First-principles data

InB5P3As3 [Cm], neutral B vacancy (site 2 of 5), 36-atom cell | DFT-r2SCAN | mean outward NN displacement Δr around the defect: -0.156 Å | largest displacement of a host atom: 0.879 Å
ordered Sc0.5Al0.5N [Pm], neutral aluminum vacancy defect (site 3 of 4), periodic cell with 32 atoms | DFT-r2SCAN (remark: doubtful: the cell, or its vacuum, may be too small for this result) | mean outward NN displacement Δr around the defect: 0.560 Å | largest displacement of a host atom: 1.017 Å
NbNi2 [I4/mmm], neutral nickel on the niobium site, periodic cell with 27 atoms | DFT-r2SCAN | mean outward NN displacement Δr around the defect: -0.001 Å | largest displacement of a host atom: 0.311 Å
Y6SiAs2Se3 [C2/m], neutral arsenic vacancy defect, periodic cell with 36 atoms | DFT-r2SCAN | mean outward NN displacement Δr around the defect: 0.051 Å | largest displacement of a host atom: 0.069 Å
Ca2MgZn4Al3 [P-4m2], neutral zinc vacancy defect (site 1 of 3), periodic cell with 30 atoms | DFT-r2SCAN | mean outward NN displacement Δr around the defect: -0.700 Å | largest displacement of a host atom: 0.701 Å
TaMnIrRh [I-4m2], neutral manganese on the rhodium site, periodic cell with 32 atoms | DFT-PBEsol | mean outward NN displacement Δr around the defect: -0.016 Å | largest displacement of a host atom: 0.041 Å
SrFeO2Cl [C2/m], neutral iron vacancy defect, periodic cell with 30 atoms | DFT-r2SCAN (remark: not the ground state) | mean outward NN displacement Δr around the defect: 0.241 Å | largest displacement of a host atom: 0.404 Å
Ca4IrCu [C2/c], neutral Cu vacancy, 24-atom cell | DFT-r2SCAN | mean outward NN displacement Δr around the defect: 0.045 Å | largest displacement of a host atom: 0.098 Å
CaLa2Cu2Al7 [C2/m], neutral copper on the lanthanum site, periodic cell with 36 atoms | DFT-r2SCAN | mean outward NN displacement Δr around the defect: -0.036 Å | largest displacement of a host atom: 0.227 Å
ordered Zr3Ga0.5Al0.5 [P-6m2], neutral gallium on the zirconium site (site 1 of 2), periodic cell with 48 atoms | DFT-r2SCAN | mean outward NN displacement Δr around the defect: -0.043 Å | largest displacement of a host atom: 0.189 Å
Ni6AgS8 [R-3], neutral S vacancy (next to 4 Ni), 30-atom cell | DFT-r2SCAN | mean outward NN displacement Δr around the defect: 0.078 Å | largest displacement of a host atom: 2.506 Å
Hf3Cu4Si4 [C2/m], neutral copper on the hafnium site (6-fold site), periodic cell with 33 atoms | DFT-r2SCAN | mean outward NN displacement Δr around the defect: -0.034 Å | largest displacement of a host atom: 0.089 Å
SrIrZnGa [R3m], neutral iridium vacancy defect, periodic cell with 32 atoms | DFT-r2SCAN | mean outward NN displacement Δr around the defect: -0.016 Å | largest displacement of a host atom: 0.204 Å
Nb5Ir4Zn [P4/mmm], neutral niobium vacancy defect (site 1 of 3), periodic cell with 40 atoms | DFT-r2SCAN | mean outward NN displacement Δr around the defect: -0.091 Å | largest displacement of a host atom: 0.203 Å
CsRb2Au3As2 [R-3m], neutral cesium on the rubidium site, periodic cell with 32 atoms | DFT-r2SCAN | mean outward NN displacement Δr around the defect: 0.019 Å | largest displacement of a host atom: 0.039 Å
MgPd2Ga [Fm-3m], neutral gallium on the magnesium site, periodic cell with 32 atoms | DFT-r2SCAN | mean outward NN displacement Δr around the defect: -0.081 Å | largest displacement of a host atom: 0.081 Å
HfNb2TiO8 [Pm], neutral oxygen vacancy defect (site 1 of 8), periodic cell with 24 atoms | DFT-r2SCAN | mean outward NN displacement Δr around the defect: -0.063 Å | largest displacement of a host atom: 0.237 Å
BaPdI4O12 [P1], neutral oxygen vacancy defect (site 4 of 12), periodic cell with 36 atoms | DFT-HSE06 | mean outward NN displacement Δr around the defect: -0.186 Å | largest displacement of a host atom: 0.328 Å
SrPdIn [P-6m2], neutral Sr vacancy, 36-atom cell | DFT-r2SCAN | mean outward NN displacement Δr around the defect: -0.411 Å | largest displacement of a host atom: 0.768 Å
CdSnWO6 [P42nm], neutral Cd vacancy, 36-atom cell | DFT-r2SCAN | mean outward NN displacement Δr around the defect: 0.066 Å | largest displacement of a host atom: 0.127 Å
Ti4VAl2C3 [R3m], neutral titanium vacancy defect (site 3 of 4), periodic cell with 40 atoms | DFT-r2SCAN | mean outward NN displacement Δr around the defect: 0.079 Å | largest displacement of a host atom: 0.080 Å
Zn3In2Ge3N8 [Cmm2], neutral zinc vacancy defect (2-fold site), periodic cell with 32 atoms | DFT-r2SCAN (remark: doubtful: the cell, or its vacuum, may be too small for this result) | mean outward NN displacement Δr around the defect: 1.003 Å | largest displacement of a host atom: 1.008 Å
Hf5C4N [C2/m], neutral hafnium vacancy defect (next to 4 C and 2 N), periodic cell with 30 atoms | DFT-r2SCAN | mean outward NN displacement Δr around the defect: 0.134 Å | largest displacement of a host atom: 0.154 Å
Y4GeSnSe2 [I-4m2], neutral germanium vacancy defect, periodic cell with 32 atoms | DFT-r2SCAN | mean outward NN displacement Δr around the defect: 0.111 Å | largest displacement of a host atom: 0.138 Å